Calculated properties

Formula & Symmetry & Theory & Result \\
\hline
triclinic V2SeS3N6Cl4 & P1 & r2SCAN+D3(BJ) & Se–neighbour distance averaged over the 2 closest atoms 1.769 angstrom \\
monoclinic SnWMoSe6 & Cm & r2SCAN+D3(BJ) & Se–neighbour distance averaged over the 2 closest atoms 2.582 angstrom \\
Ge3Se2O4 & P1 & DFT-HSE06 & Se–neighbour distance averaged over the 2 closest atoms 2.340 angstrom \\
Na3Cu3P2Se7S & P1 & DFT-r2SCAN & Se–neighbour distance averaged over the 2 closest atoms 2.327 angstrom \\
monoclinic GaAlSe3 & Cc & DFT-HSE06 & Se–neighbour distance averaged over the 2 closest atoms 2.403 angstrom \\
SnGe2SiSe4S4 & P2 & DFT-HSE06 & Se–neighbour distance averaged over the 2 closest atoms 2.382 angstrom; S–neighbour distance averaged over the 2 closest atoms 2.259 angstrom \\
triclinic Rb2Al2SeS3 & P1 & DFT-HSE06 & Se–neighbour distance averaged over the 2 closest atoms 2.391 angstrom \\
triclinic Cd2Be4Se5S & P1 & DFT-HSE06 & Se–neighbour distance averaged over the 2 closest atoms 2.244 angstrom \\
monoclinic KAlSe2 & C2/c & DFT-HSE06 & Se–neighbour distance averaged over the 2 closest atoms 2.393 angstrom \\